DFT results

[PBEsol] ordered Ge₀.₅Si₀.₅O₂(0 1 0) slab (Pc, monoclinic), t_film = 15.3 Å: mean distance to the nearest neighbour = 1.645 Å, distance between the film's outermost nuclei = 13.29 Å, shortest distance between two atoms = 1.537 Å
[PBEsol] Pt3S2Se4 (C2/m), (010) surface, 7.4 Å film: mean distance to the nearest neighbour = 2.388 Å, distance between the film's outermost nuclei = 5.706 Å, shortest distance between two atoms = 2.298 Å
[PBEsol] Pb₃SeTe₂(101̄0) slab (P3̄m1, trigonal), t_film = 11.6 Å: mean distance to the nearest neighbour = 2.999 Å, distance between the film's outermost nuclei = 10.50 Å, shortest distance between two atoms = 2.854 Å
[r2SCAN] YSc₂In₃N₆(1 0 0) slab (C2/m, monoclinic), t_film = 7.0 Å: mean distance to the nearest neighbour = 2.267 Å, distance between the film's outermost nuclei = 4.750 Å, shortest distance between two atoms = 2.171 Å
[PBEsol] NbP (niobium phosphide) (I4₁md, tetragonal), (1 1 0) surface, t_film = 8.2 Å: mean distance to the nearest neighbour = 2.461 Å, distance between the film's outermost nuclei = 7.150 Å, shortest distance between two atoms = 2.380 Å
[PBE] chalcopyrite silver aluminum selenide(1 1 0) slab (I4̄2d, tetragonal), t_film = 8.5 Å: mean distance to the nearest neighbour = 2.434 Å, distance between the film's outermost nuclei = 7.504 Å, shortest distance between two atoms = 2.312 Å
[PBE+D3(BJ)] HfSSe (P3m1, trigonal), 2D slab, 5 monolayers: mean distance to the nearest neighbour = 2.584 Å, height between the outermost atoms = 26.76 Å, mean spacing of the layers = 5.930 Å
[PBE] HgSbTe2 (P-6m2), (11-20) surface, 10.3 Å film: mean distance to the nearest neighbour = 2.884 Å, distance between the film's outermost nuclei = 6.541 Å, shortest distance between two atoms = 2.778 Å
[PBE] HfWO₄(0 1 0) slab (Pmn2₁, orthorhombic), t_film = 9.8 Å: mean distance to the nearest neighbour = 1.974 Å, distance between the film's outermost nuclei = 9.488 Å, shortest distance between two atoms = 1.951 Å
[r²SCAN+D3(BJ)] Ga2TeSe (R3m), sheet, 3 layers: mean distance to the nearest neighbour = 2.497 Å, height between the outermost atoms = 21.39 Å, mean spacing of the layers = 8.274 Å
[PBE+D3(BJ)] BiSbSTe₂ (R3m, rhombohedral), 2D slab, 2 monolayers: mean distance to the nearest neighbour = 2.928 Å, height between the outermost atoms = 16.96 Å, mean spacing of the layers = 9.730 Å
[PBEsol] MoRu(112̄0) slab (P6̄m2, hexagonal), t_film = 6.8 Å: mean distance to the nearest neighbour = 2.580 Å, distance between the film's outermost nuclei = 5.293 Å, shortest distance between two atoms = 2.554 Å